Simulation summary

Task: estimate the LDA result for B2NP (P-6m2, #187) (external pressure of 1 GPa).
Answer: calculated band gap 0.33 eV

Task: estimate the PBEsol result for Ni7Au (Fm-3m, #225) (under +1.5% shear between [110] and [001]).
Answer: magnetic moment 0.50 μB/atom

Q: What does PBE give for NaAgAl2S4 (C2/m, #12) (external pressure of 1 GPa)?
A: The calculated smallest direct gap is 2.353 eV.

Task: estimate the PET-OMat-S (machine-learned potential) result for Ga3Al2As4P (R3m, #160).
Answer: volume 23.1 Å³/atom

Task: estimate the r²SCAN result for an isolated sheet of tungsten dioxide (WO2).
Answer: electron affinity 5.04 eV

Task: estimate the SevenNet-l3i5 (machine-learned potential) result for FeCo2Ni (P4/mmm, #123).
Answer: lowest optical phonon at the zone centre (negative if imaginary) 154.1 cm⁻¹

Task: estimate the PBE+D3(BJ) result for Ca2CdSnF8 (P4mm, #99) (in the Ca2PbSnF8 lattice).
Answer: mean distance to the nearest neighbour 2.237 Å and mean distance from the Cd site to its 5 nearest neighbours 2.169 Å

Task: estimate the LDA result for SnPtS4 (C2/m, #12) (+2% equibiaxial strain in (100)).
Answer: calculated band gap 0.23 eV

Task: estimate the PBE result for an isolated sheet of HfSnSe2Te2 (remark: doubtful).
Answer: work function 5.26 eV

Task: estimate the LAK result for Ga3ScAl2N6 (P31m, #157).
Answer: calculated smallest direct gap 3.481 eV

Task: estimate the PBE result for WCoGe (P-62m, #189) (ISPIN = 1).
Answer: volume 13.6 Å³/atom

Task: estimate the PET-OMat-S+D3(BJ) (machine-learned potential) result for ZrSn4S8Se2 (P3m1) (+1.5% biaxial strain in the (0001) plane).
Answer: volume 23.4 Å³/atom

Task: estimate the TPSS result for InSbSe3 (R3m, #160) (external pressure of 8 GPa).
Answer: calculated band gap 0.00 eV
In experiments on InSbSe3 (α, orthorhombic) at ambient pressure, the band gap is 1.1 eV.

Task: estimate the PBE result for TaNbW2 (P2/m, #10) (-1.5% uniaxial strain parallel to [010]).
Answer: density of states within about 0.2 eV of the Fermi level 0.710 states/eV per atom, energy relative to the unstrained cell 2.536 meV/atom and uniaxial stress, positive in tension -3.280 GPa

Q: What does PBE give for NbAg (P63/mmc, #194) (in the NbCu lattice)?
A: The mean Fermi velocity is 3.021 10⁵ m/s.

Task: estimate the SevenNet-0 (machine-learned potential) result for YSiGeTaO8 (I-4m2, #119).
Answer: lowest optical phonon at the zone centre (negative if imaginary) 106.3 cm⁻¹